We ran ωB97X on a bismuth dopant on a tellurium site in HfCu2Rb2Te4 [C222] (1 in every 16 substituted) and found that its calculated gap between filled and empty levels is 5.000 eV, its net spin moment of the cell is 1 μB and its largest spin moment on one atom is 0.323 μB.
When the neutral tellurium vacancy (site 1 of 4) in a sheet of ReTe2 (rhenium ditelluride) (supercell size: 36 atoms, chemical potential limit: Te-rich) is calculated with HSE06, the formation energy is 3.21 eV.
We ran r²SCAN on a chlorine dopant on a fluorine site (site 1 of 3) in BaBOF3 [P21/c] (1 in every 24 substituted) (remark: doubtful: the cell isn't fully relaxed) and found that its substitution energy is 3.10 eV.
When the neutral phosphorus vacancy in Y6GeP2Se3 [P-1] (36-atom supercell) is calculated with r²SCAN, the mean outward shift of the defect site's first shell of neighbours is 0.083 Å and the largest shift of a host atom is 0.102 Å.
When CoTiSr4O8 [Cmmm] is calculated with B3LYP, the calculated widest gap near the Fermi level is 2.520 eV, the calculated gap between filled and empty levels is 2.520 eV and the largest spin moment on one atom is 0.913 μB.
When the (11-20) surface of BaIrPtO6 [P312] (10.6 Å film) is calculated with HSE06, the mean distance to the nearest neighbour is 1.961 Å, the distance between the film's outermost nuclei is 10.83 Å and the shortest distance between two atoms is 1.706 Å.
We ran TM on Ga6RhSr2 [P-3m1] (remark: doubtful: it includes the strain energy of another functional's geometry) and found that its formation energy is -0.48 eV per atom.
We ran r²SCAN on a (10-10) slab of Be3N2 (triberyllium dinitride) (around 7 angstroms thick, outermost beryllium swapped out for manganese) (remark: doubtful) and found that its ionization potential is 3.14 eV.
When InPt3 [C2/m] is calculated with r²SCAN+rVV10+SOC, the density of states within about 0.4 eV of the Fermi level is 0.579 states/eV per atom.
When the RhAsS (010) surface [Pca21] (slab thickness = 11.5 Å) is calculated with HSE06, the ionization potential is 5.32 eV.
When a zinc dopant on a copper site (site 3 of 6) in Cu2Ag [Cm] (1 in every 24 substituted) is calculated with HSE06, the substitution energy is -0.33 eV.
We ran rev-vdW-DF2 on neutral interstitial copper in TiBaP2S8 [P-3] (36-atom supercell) (remark: doubtful) and found that its net spin moment of the cell is 0.000 μB and its largest spin moment on one atom is 0.000 μB.